Computed values

When Ta4Nb5Rh in P4/mmm is calculated with PBEsol, the near-Fermi-level density of states (DOS, window half-width ≈ 0.2 eV) is 1.051 states/eV per atom, the G_Hill is 49.95 GPa, the Young's modulus E in the Hill approximation is 138.5 GPa, the elastic stiffness coefficient c11 is 270.7 GPa, the elastic stiffness coefficient c12 is 177.0 GPa and the elastic stiffness coefficient c13 is 162.6 GPa.
We ran PBEsol on Sn substituting for In (site 2 of 6) in In6NP3As2 in Pm (1 in 12) and found that its computed ε(lowest unoccupied) − ε(highest occupied) is 0.000 eV.
We ran r²SCAN on intermetallic Mg3Y2CuAu in Amm2 and found that its near-Fermi-level density of states (DOS, window half-width ≈ 0.4 eV) is 0.594 states/eV per atom and its mixing enthalpy with respect to Cmmm Mg3Y2Cu2 and Cmmm Mg3Y2Au2 is -3.103 meV per atom.
When Sr2MnO3F in P4/nmm is calculated with HSE06 (remark: not the ground state), the largest on-site spin moment is 3.404 μ_B.
When the intermetallic Co2NiGa3(10-10) surface in P-3m1 (7.0 Å film) is calculated with HSE06, the magnetization M is 0.52 μ_B/atom.
When ordered Cs1.5KNa0.5As in C2/m is calculated with SevenNet-l3i5 (machine-learned potential), the G_Hill is 5.02 GPa, the Young's modulus E in the Hill approximation is 13.60 GPa, the ω_max(Γ) of the simulation cell is 233.4 cm^-1, the Voigt-Reuss-Hill Poisson ratio ν_VRH is 0.356, the longitudinal sound velocity v_l (polycrystalline) is 2.819 km/s and the polycrystalline transverse sound velocity is 1.333 km/s.
We ran BEEF-vdW on the HfZr3CN3(110) surface in P4mm (11.4 Å film) (remark: doubtful) and found that its near-Fermi-level density of states (DOS, window half-width ≈ 0.2 eV) is 0.369 states/eV per atom.
When a (0001) film of Ge3N4 (about 8 Å thick, with Sb for the outermost N) is calculated with r²SCAN, the CBM depth below vacuum is 4.47 eV.
When Cs4Pb4I9Br3 in Pm is calculated with HSE06, the mixing enthalpy with respect to Pnma CsPbBr3 and Pnma CsPbI3 is 7.284 meV per atom.
We ran r²SCAN on a neutral Ir antisite on the Hf site (Ir_Hf) in intermetallic HfIr2In in I4/mmm (32-atom cell) and found that its average outward displacement of the defect's nearest neighbors is -0.048 Å and its maximum atomic displacement in the host lattice is 0.090 Å.
When InGa3Al6As6Sb4 in C2 is calculated with HSE06, the mixing enthalpy with respect to I-4m2 Ga2Al3As3Sb2 and I-4m2 In2Al3As3Sb2 is 1.209 meV per atom.
When Y3LuSi4 (yttrium lutetium silicide) in Cm is calculated with PET-MAD-S 1.6 (machine-learned potential), the compression modulus is 76 GPa.
We ran PBEsol on a neutral vacancy on the Cr sublattice (V_Cr) in Cr3N2 (chromium nitride) in R-3c (40-atom cell) (remark: doubtful) and found that its near-Fermi-level density of states (DOS, window half-width ≈ 0.4 eV) is 0.943 states/eV per atom, its spin polarisation in the vicinity of the Fermi level is 0.72 %, its total spin magnetic moment of the cell is 1.564 μ_B and its largest on-site spin moment is 0.682 μ_B.
When the (001) surface of FrCdI3 in C2/m (12.2 Å film) is calculated with PBEsol, the ionization potential is 5.82 eV.
We ran r²SCAN on a Si-on-Ga substitution (Si_Ga) in intermetallic Mg9InGa2 in P4/mmm (1 in 8) and found that its substitution energy E_sub is 0.48 eV.
When a neutral Mo-on-Te antisite (3-fold site) in BaMo6Te8 in R-3 (30-atom cell) is calculated with r²SCAN (remark: doubtful: the average over energy may be far from the value at the Fermi level itself, and can even change the other way), the near-Fermi-level density of states (DOS, window half-width ≈ 0.4 eV) is 0.291 states/eV per atom.